HSE06 on r2SCAN+rVV10 geometries run on 6-layer WS2 with the layer registry AbA/BcB/CaC/BcB/CaC/BcB, sites labeled bottom to top, uppercase for anions and lowercase for cations (remark: not checked against measurements) finished: mean on-site electrostatic potential of layer 2 with respect to that of layer 1 (layers labeled from the bottom) = -41.7 mV, mean on-site electrostatic potential of layer 3 with respect to that of layer 2 (layers labeled from the bottom) = -48.8 mV, mean on-site electrostatic potential of layer 4 with respect to that of layer 3 (layers labeled from the bottom) = 49.0 mV, mean on-site electrostatic potential of layer 5 with respect to that of layer 4 (layers labeled from the bottom) = -49.1 mV, mean on-site electrostatic potential of layer 6 with respect to that of layer 5 (layers labeled from the bottom) = 41.3 mV
rev-vdW-DF2 with spin-orbit coupling run on 5-layer stack of H-MoTe2 in AbA BcB AbA CaC AbA stacking, sites labeled bottom to top, uppercase for anions and lowercase for cations (remark: not checked against measurements) finished: mean on-site electrostatic potential of layer 2 with respect to that of layer 1 (layers labeled from the bottom) = -44.8 mV, mean on-site electrostatic potential of layer 3 with respect to that of layer 2 (layers labeled from the bottom) = 54.7 mV, mean on-site electrostatic potential of layer 4 with respect to that of layer 3 (layers labeled from the bottom) = 56.1 mV, mean on-site electrostatic potential of layer 5 with respect to that of layer 4 (layers labeled from the bottom) = -62.2 mV